Simulation summary

| crystal | system | method | remark | result |
|---|---|---|---|---|
| gaseous CoCl2(NMe3)⁺ | quintet, in loosely held pieces, cation of: dichloro(trimethylamine)cobalt | ωB97X-D3(BJ) | a ground state's spin is unsure | q<sub>Hirshfeld</sub>(Co) 0.49 e; lowest Cl Hirshfeld atomic charge -0.21 e; most positive Hirshfeld charge on a single Cl atom -0.19 e; net Hirshfeld spin population at the Co site 2.69; lowest Hirshfeld spin population on a single Cl atom 0.15; maximum Hirshfeld spin population on a single Cl atom 0.17 |
| gaseous Co(CO)(NO)(SMe2)⁻ | doublet, anion of: carbonyl(dimethyl sulfide)(nitrosyl)cobalt | ωB97X-D3(BJ) | - | q<sub>Hirshfeld</sub>(Co) -0.20 e; Hirshfeld charge on the CO ligand -0.41 e; Hirshfeld charge on the nitrosyl ligand -0.47 e; Hirshfeld charge on the dimethyl sulfide ligand 0.07 e; net Hirshfeld spin population at the Co site -0.95; spin population (Hirshfeld) of coordinated CO 0.43 |
| gaseous Co(MeCp)2 | name: bis(methylcyclopentadienyl)cobalt | ωB97X-D3(BJ) | - | q<sub>Hirshfeld</sub>(Co) 0.11 e; Hirshfeld charge on each methylcyclopentadienyl ligand -0.06 e; net Hirshfeld spin population at the Co site 0.85; Hirshfeld spin population on each methylcyclopentadienyl ligand 0.07 |
| gaseous Co(CO)2(NO)(OH2)⁻ | doublet, in loosely held pieces, anion of: aquadicarbonyl(nitrosyl)cobalt | ωB97X-D3(BJ) | - | q<sub>Hirshfeld</sub>(Co) -0.13 e; net Hirshfeld spin population at the Co site -0.74 |